diamond cubic Si (Fd-3m), Al on Si's site next to Te on Si's site, charge 0, spin 1/2, about C3v symmetry, nucleus: Si with 4 Si at 2.35 to 2.36 Å, 3.64 Å from the atom with the most spin, mean of 6 alike by HSE06 (remark: the cell is far too small for this state) -> net spin within the atom's Voronoi cell 0.011 electrons, PAW-sphere s spin population of the atom 0.001 electrons, d-orbital spin population in the atom's PAW sphere 0.001 electrons
4H-CSi (#186), beryllium dopant on a silicon site neighboring a vanadium dopant on a silicon site, 4H polytype, charge -2, spin 1/2, on the hexagonal site of Si and the quasi-cubic site of Si, about Cs symmetry, nucleus: C with 3 Si at 1.86 to 1.87 Å and 1 V at 2.09 Å, 2.09 Å from the atom with the most spin by r2SCAN on HSE06 geometries -> net spin within the atom's Voronoi cell 0.006 electrons
monoclinic HfO2 (P21/c), S on O's site next to W on Hf's site, charge -1, spin 3/2, on the O site with 3 Hf at a mean 2.08 Å, about C1 symmetry, nucleus: Hf with 7 O at 2.05 to 2.31 Å, 3.13 Å from the atom with the most spin by HSE06 -> net spin within the atom's Voronoi cell 0.006 electrons, PAW-sphere s spin population of the atom 0.001 electrons, d-orbital spin population in the atom's PAW sphere 0.004 electrons
hexagonal La2O3 (P-3m1), Y on La's site next to Zr on La's site, charge 0, spin 1/2, about Cs symmetry, nucleus: La with 7 O at 2.34 to 2.77 Å, 6.46 Å from the atom with the most spin, mean of 2 alike by HSE06 (remark: this charge is never the stable one) -> net spin within the atom's Voronoi cell 0.004 electrons, d-orbital spin population in the atom's PAW sphere 0.002 electrons, f component of the site's PAW-sphere spin magnetisation 0.001 electrons
zircon (O₄SiZr), La_Zr–La_Zr pair, charge -1, spin 1/2, about Cs symmetry, nucleus: Si with 4 O at 1.60 to 1.62 Å, 1.62 Å from the atom with the most spin by DD-PBE0 on HSE06 geometries -> net spin within the atom's Voronoi cell -0.015 electrons
hexagonal GaN, Mg_Ga–Mn_Ga pair, charge -1, spin 2, about Cs symmetry, nucleus: Mg with 4 N at 2.03 to 2.09 Å, part of the defect, 3.13 Å from the atom with the most spin by DD-PBE0 on HSE06 geometries -> net spin within the atom's Voronoi cell 0.001 electrons
beta-N₄Si₃, Ge_Si–P_Si pair, charge 0, spin 1/2, about C1 symmetry, nucleus: Si with 4 N at 1.66 to 1.74 Å, 2.99 Å from the atom with the most spin by r2SCAN on HSE06 geometries (remark: this charge is never the stable one) -> net spin within the atom's Voronoi cell 0.027 electrons
monoclinic O₂Zr, La_Zr–Ta_Zr pair, charge +1, spin 1/2, about C1 symmetry, nucleus: Zr with 7 O at 2.01 to 2.71 Å, 2.71 Å from the atom with the most spin by HSE06 (remark: a lower, rearranged state exists) -> net spin within the atom's Voronoi cell -0.012 electrons, PAW-sphere s spin population of the atom -0.002 electrons, p-orbital spin population in the atom's PAW sphere -0.001 electrons, d-orbital spin population in the atom's PAW sphere -0.008 electrons